Computed values

Ru (0001), bare, reaction Hf(NMe2)4 → Hf(NMe2)3* + NMe2* (Hf(NMe2)4 = tetrakis(dimethylamido)hafnium) at a full inhibitor layer of ethanethiol (bound by EtSH → C2H5S* + ½ H2; 6.3 per nm²), lateral cell area: 1.57 nm² by r2SCAN+rVV10 (remark: not checked against measurements; a structure isn't fully relaxed; from a constrained structure, not a true saddle) => transition-state energy (relative to the separated reactants) 4.12 eV, activation barrier (from the adsorbed state) 4.81 eV, shift of the transition-state energy by the inhibitor (inhibited less uninhibited surface, each at its best site) 7.31 eV
a-MoO₃ with 4.1 OH/nm² (Mo native oxide model), reaction [C2H3O2]* + Hf(NMe2)4 → NMe2* + [C2H3O2]Hf(NMe2)3* (Hf(NMe2)4 = tetrakis(dimethylamido)hafnium) at a full inhibitor layer of acetic acid (bound by AcOH + OH* → C2H3O2* + H2O; 4.1 per nm²), lateral cell area: 1.46 nm² by optB88-vdW//r2SCAN+rVV10 (remark: not checked against measurements; a lower path may exist; a structure isn't fully relaxed; from a constrained structure, not a true saddle; one patch of a glass that a learned potential made; the reference layer relaxed to a lower form) => transition-state energy (relative to the separated reactants) -1.31 eV
a-Si₃N₄ surface bearing 4.3 NH₂ groups and 4.3 NH groups per nm², reaction N-H* + Ru(tmm)(CO)3 → N-Ru(CO)3(tmm·H)* (Ru(tmm)(CO)3 = tricarbonyl(trimethylenemethane)ruthenium) at a full inhibitor layer of CF3COOH (bound by CF3COOH + NH2* → C2O2F3* + NH3; 3.4 per nm²), less one molecule per cell,, lateral cell area: 1.16 nm² by r2SCAN+rVV10 (remark: not checked against measurements; from a constrained structure, not a true saddle; its edge-sharing tetrahedra may be unusually reactive; one patch of a glass that a learned potential made; the slab has a lower form; the true top may be higher) => transition-state energy (relative to the separated reactants) 0.40 eV, activation barrier (from the adsorbed state) 1.18 eV, shift of the transition-state energy by the inhibitor (inhibited less uninhibited surface, each at its best site) 0.03 eV
Cu₂O(100) with a bridging OH density of 5.6 nm⁻², as a model of the native oxide on Cu, reaction HfCl4 → HfCl3* + Cl* at a full inhibitor layer of butanethiol (bound by BuSH + OH* → C4H9S* + H2O; 5.6 per nm²), lateral cell area: 1.43 nm² by rev-vdW-DF2//r2SCAN+rVV10 (remark: not checked against measurements; from a constrained structure, not a true saddle) => transition-state energy (relative to the separated reactants) 3.79 eV, activation barrier (from the adsorbed state) 4.07 eV, shift of the transition-state energy by the inhibitor (inhibited less uninhibited surface, each at its best site) 4.59 eV